Calculated properties

At the DFT (PBEsol) level, the band of the bend of OH bonded to Si (mixed with the Si-O stretch of OH bonded to Si; motion of the slab's own bonds; the lower in wavenumber of 2 such; 2 modes per cell) at the reacting site after the step O-SiMe3* + MoO2Cl2 → O-MoO2Cl* + SiMe3Cl (earlier: SiMe3(NMe2) binds at O-H and loses NMe2 as HNMe2) on α-cristobalite SiO$_2$(101) surface with 4.9 single silanol groups per nm² (1.6 nm² supercell) (remark: not checked against measurements; the product may have lower forms; less sure, as it couples to atoms that were held) shows an IR intensity per cell with the field normal to the surface of 4.4 km/mol.